compound & system & method & remark & result \\
\hline
pristine am-InGaZnO$_{4}$ surface & surface In atom (bonded to 4 O, and to Cl of the adsorbate; 1.1 Å below the adsorbate-free surface's top heavy atom) beside intact adsorbed AlCl3, at a coverage of 0.86/nm² & PBEsol ΔSCF on r2SCAN+rVV10 geometries & its lab check passed, but had no case like this; one small patch, and a learned potential made the glass; its calibration, in a metal, may not carry over & In 3d5/2 core-level binding energy (CLBE, from the surface's pre-adsorption vacuum level, aligned to one measured peak) 450.37 eV \\
hydroxylated bixbyite In2O3(111), with 3.4 bridging OH per nm² & surface In atom (bonded to 5 O; 1.5 Å below the adsorbate-free surface's top heavy atom) beside the adsorbed product of the step OH* + aniline → NHPh* + H2O, coverage 0.56 per nm² & PBEsol ΔSCF on r2SCAN+rVV10 geometries & its calibration, in a metal, may not carry over; the product may have lower forms & In 3d5/2 core-level binding energy (CLBE, from the surface's pre-adsorption vacuum level, aligned to one measured peak) 448.44 eV \\
amorphous SiO2 with 4.1 Si-CH3 per nm² & In atom (in C2H6In; bonded to 2 C, and to O of the surface) of reacted InMe3 (split into C2H6In (on O) and CH3 (on Si)), coverage 0.69 per nm² & HSE06 ΔSCF on r2SCAN+rVV10 geometries & its lab check passed, but had no case like this; one small patch, and a learned potential made the glass; its calibration, in a metal, may not carry over; other products may be lower & In 3d5/2 core-level binding energy (CLBE, from the surface's pre-adsorption vacuum level, aligned to one measured peak) 450.58 eV \\
bare RuAl(110) & In atom (bonded to 3 C, and to Al and 2 Ru of the surface) of intact adsorbed InMe3, coverage 1.00 per nm² & RPBE ΔSCF on r2SCAN+rVV10 geometries & its lab check passed, but had no case like this; its calibration, in a metal, may not carry over; at best metastable, as a reacted form is lower & In 3d5/2 binding energy (referenced to the Fermi level, calibrated to one measured line) 443.64 eV \\
clean InP(110) & surface In atom (bonded to 3 P, and to N of the adsorbate; 0.1 Å below the adsorbate-free surface's top heavy atom) beside the adsorbed product of the step SiMe3(NMe2) → SiMe3* + NMe2*, at a coverage of 0.68/nm² & r2SCAN ΔSCF on r2SCAN+rVV10 geometries & its lab check passed, but had no case like this; its calibration, in a metal, may not carry over; the product may have lower forms & In 3d5/2 core-level binding energy (CLBE, from the surface's pre-adsorption vacuum level, aligned to one measured peak) 448.79 eV \\
amorphous Al2O3 with 7.2 OH per nm² & In atom (in C2H6In; bonded to 2 C, and to 2 O of the surface) of reacted InMe3 (split into C2H6In (on O) and CH3 (on Al)), coverage 0.90 per nm² & r2SCAN ΔSCF on r2SCAN+rVV10 geometries & its lab check passed, but had no case like this; one small patch, and a learned potential made the glass; the surface is metastable, as it has a lower form; its calibration, in a metal, may not carry over; other products may be lower & In 3d5/2 core-level binding energy (CLBE, from the surface's pre-adsorption vacuum level, aligned to one measured peak) 449.77 eV \\